DFT results

Q: What does r²SCAN give for tetragonal PbSi₄C₅ (space group I4̄, tetragonal)?
A: The hole conductivity effective mass (directional harmonic mean) is 1.027 m0, the Voigt–Reuss–Hill shear modulus is 164.6 GPa, the VRH Young's modulus is 386.6 GPa, the C11 is 384.9 GPa and the C12 is 87.04 GPa.

Task: estimate the PBEsol result for trigonal Ba₃Se₂Te (space group P3̄m1, trigonal).
Answer: hole conductivity effective mass (directional harmonic mean) 0.482 m0, Voigt–Reuss–Hill shear modulus 20.94 GPa, VRH Young's modulus 52.91 GPa, C11 63.42 GPa and C12 20.30 GPa

Task: estimate the r²SCAN result for cubic YInF₆ (space group Fm3̄m, cubic) (remark: doubtful).
Answer: hole conductivity effective mass (directional harmonic mean) 3.995 m0

Task: estimate the PBEsol result for tetragonal LiAgAl₂S₄ (space group I4̄2m, tetragonal) (remark: doubtful).
Answer: hole conductivity effective mass (directional harmonic mean) 1.141 m0

Task: estimate the AM05 result for rhombohedral ScAuS₂ (space group R3̄m, rhombohedral).
Answer: hole conductivity effective mass (directional harmonic mean) 0.392 m0

Q: What does LDA give for trigonal Ti₃SeO₅ (space group P31m, trigonal)?
A: The hole conductivity effective mass (directional harmonic mean) is 1.449 m0.

Task: estimate the r²SCAN result for trigonal Cd₄HgZnSe₆ (space group P3m1, trigonal).
Answer: hole conductivity effective mass (directional harmonic mean) 0.223 m0

Task: estimate the optB88-vdW result for rhombohedral Li₂CdPbBr₆ (space group R3, rhombohedral).
Answer: hole conductivity effective mass (directional harmonic mean) 1.349 m0, Voigt–Reuss–Hill shear modulus 9.45 GPa, VRH Young's modulus 25.15 GPa, C11 39.84 GPa and C12 20.79 GPa

Task: estimate the mBEEF result for cubic KPd₂H (space group Fd3̄m, cubic) (remark: doubtful).
Answer: hole conductivity effective mass (directional harmonic mean) 0.638 m0

Q: What does r²SCAN give for trigonal NaKTa₂S₄ (space group P3̄m1, trigonal)?
A: The hole conductivity effective mass (directional harmonic mean) is 0.524 m0.

Task: estimate the r2SCAN+D3(BJ)-ATM result for triclinic ordered Hf₀.₂₅Zr₀.₇₅O₂ (space group P1, triclinic).
Answer: hole conductivity effective mass (directional harmonic mean) 1.923 m0

Q: What does BLYP give for orthorhombic LiHfNO (space group Pmmn, orthorhombic) (remark: doubtful)?
A: The hole conductivity effective mass (directional harmonic mean) is 0.435 m0.

Task: estimate the rev-vdW-DF2 result for AlSbSiSe (space group P3m1).
Answer: hole conductivity effective mass (directional harmonic mean) 0.320 m0, Voigt–Reuss–Hill shear modulus 16.31 GPa, VRH Young's modulus 40.75 GPa, C11 92.68 GPa, C12 21.60 GPa and C13 11.81 GPa

Q: What does vdW-DF-cx give for tetragonal SrPbMo₂O₈ (space group I4̄, tetragonal)?
A: The hole conductivity effective mass (directional harmonic mean) is 2.215 m0.

Q: What does PBEsol give for rhombohedral Ag₂YInI₆ (space group R3, rhombohedral)?
A: The hole conductivity effective mass (directional harmonic mean) is 1.061 m0, the Voigt–Reuss–Hill shear modulus is 5.97 GPa, the VRH Young's modulus is 16.59 GPa, the C11 is 32.71 GPa, the C12 is 21.77 GPa and the C13 is 20.75 GPa.

Task: estimate the PBEsol result for monoclinic Cs₂Ga₂BiAsO (space group Cm, monoclinic) (remark: doubtful).
Answer: hole conductivity effective mass (directional harmonic mean) 0.419 m0